With PBEsol0, we obtain for Cd2SnGeAs4 (I-4) a computed band gap of 1.0 eV. Calculations on Sr2Ca2Bi2S (I4/mmm) with PET-OMat-S (machine-learned potential) yield a formation energy of -1.2 eV/atom.